Computed values

PBEsol run on BaAg2F8 (space group I422) (remark: doubtful: the cell is unstable against strain in DFT) finished: C11 = 26.47 GPa, C12 = 19.20 GPa, C13 = 21.53 GPa, C33 = 58.28 GPa, C44 = -19.16 GPa
MACE-MPA-0 (machine-learned potential) run on Nb2Hf2GeSi (space group P4mm) finished: C11 = 168.1 GPa, C12 = 171.4 GPa, C13 = 112.0 GPa, C33 = 308.7 GPa, C44 = 60.85 GPa
PBEsol run on Ca2AgAlTe4 (space group I-42m) finished: C11 = 36.52 GPa, C12 = 32.70 GPa, C13 = 32.31 GPa, C33 = 51.42 GPa, C44 = -4.11 GPa
MACE-MPA-0 (machine-learned potential) run on RbFeF6 (space group R-3m) (remark: doubtful: it relaxed to a cell whose proportions differ from the given one's by over 8%) finished: C11 = 32.90 GPa, C12 = 37.15 GPa, C13 = 12.28 GPa, C33 = 16.04 GPa, C44 = 14.00 GPa
MEAM (force field) run on V3Ni2 (space group I4/mmm) finished: C11 = 275.8 GPa, C12 = 118.7 GPa, C13 = 136.7 GPa, C33 = 353.8 GPa, C44 = 69.77 GPa
SevenNet-l3i5 (machine-learned potential) run on ZrV4W (space group F-43m) finished: C11 = 198.1 GPa, C12 = 175.9 GPa, C44 = -23.47 GPa
MACE-MPA-0 (machine-learned potential) run on MoSi5Ge6 (space group P3m1) finished: C11 = 117.3 GPa, C12 = 50.06 GPa, C13 = 46.60 GPa, C33 = 133.4 GPa, C44 = -54.73 GPa
PBEsol run on Ru2AgCu5 (space group P4/mmm) (remark: doubtful: the cell is unstable against strain in DFT) finished: C11 = 351.4 GPa, C12 = 36.76 GPa, C13 = 168.9 GPa, C33 = 303.9 GPa, C44 = 99.47 GPa
LDA run on CsCa4P2As (space group P4/mmm) finished: C11 = 61.02 GPa, C12 = 14.71 GPa, C13 = 5.23 GPa, C33 = 26.54 GPa, C44 = -0.95 GPa
LDA run on TiGe3 (space group I4/mmm) (remark: doubtful: the cell is unstable against strain in DFT) finished: C11 = 125.3 GPa, C12 = 148.1 GPa, C13 = 66.61 GPa, C33 = 136.1 GPa, C44 = -23.45 GPa
PET-OMAD-S (machine-learned potential) run on CaZnGe2 (space group R-3m) (remark: doubtful: the cell is unstable against strain in DFT) finished: C11 = 62.15 GPa, C12 = 58.79 GPa, C13 = 23.91 GPa, C33 = 89.80 GPa, C44 = -14.07 GPa
HSE06 run on ZnSn2 (space group Fm-3m) finished: C11 = 73.36 GPa, C12 = 42.49 GPa, C44 = -6.14 GPa
PBEsol run on LiNaAg2Se2 (space group P-3m1) (remark: doubtful: the cell is unstable against strain in DFT) finished: C11 = 62.79 GPa, C12 = 60.23 GPa, C13 = 17.11 GPa, C33 = 41.94 GPa, C44 = 4.56 GPa
PET-MAD-S 1.6 (machine-learned potential) run on LiSrZrAu (space group F-43m) (remark: doubtful: the cell is unstable against strain in DFT) finished: C11 = 90.48 GPa, C12 = 41.85 GPa, C44 = -13.68 GPa
PBEsol run on Ge5SnS5Te (space group P3m1) (remark: doubtful: the cell is unstable against strain in DFT) finished: C11 = 46.80 GPa, C12 = 15.93 GPa, C13 = 23.81 GPa, C33 = 32.76 GPa, C44 = -16.19 GPa
PET-OMat-S (machine-learned potential) run on Ag4IrCu (space group I422) finished: C11 = 110.6 GPa, C12 = 121.1 GPa, C13 = 82.98 GPa, C33 = 165.1 GPa, C44 = 8.83 GPa
PET-OMat-S (machine-learned potential) run on Au2CuSn (space group P4/mmm) finished: C11 = 118.2 GPa, C12 = 82.80 GPa, C13 = 90.33 GPa, C33 = 116.8 GPa, C44 = 5.64 GPa
optB88-vdW run on BaSb2O4 (space group R-3m) (remark: doubtful: the cell is unstable against strain in DFT) finished: C11 = 82.26 GPa, C12 = 87.82 GPa, C13 = 28.73 GPa, C33 = 62.60 GPa, C44 = 12.79 GPa
PBEsol run on PbBe4SSe4 (space group I-4m2) (remark: doubtful: the cell is unstable against strain in DFT) finished: C11 = 122.7 GPa, C12 = 23.76 GPa, C13 = 51.64 GPa, C33 = 128.7 GPa, C44 = -844.9 GPa
PBEsol+D3(BJ) run on AgSnSb (space group F-43m) finished: C11 = 107.7 GPa, C12 = 61.04 GPa, C44 = -1.36 GPa
HSE12s run on W3MoRu2 (space group P4/mmm) (remark: doubtful: the cell is unstable against strain in DFT) finished: C11 = 313.2 GPa, C12 = 388.5 GPa, C13 = 270.7 GPa, C33 = 465.6 GPa, C44 = 161.9 GPa
LDA run on RuCuIr2 (space group Fm-3m) (remark: doubtful: the cell is unstable against strain in DFT) finished: C11 = 170.8 GPa, C12 = 377.9 GPa, C44 = 111.8 GPa
PET-MAD-S 1.6 (machine-learned potential) run on Ag2Zn3 (space group R-3m) finished: C11 = 154.0 GPa, C12 = 69.82 GPa, C13 = 50.61 GPa, C33 = 174.2 GPa, C44 = 17.60 GPa
SevenNet-l3i5 (machine-learned potential) run on TaAlF6 (space group Fm-3m) finished: C11 = 4.55 GPa, C12 = 15.92 GPa, C44 = 0.36 GPa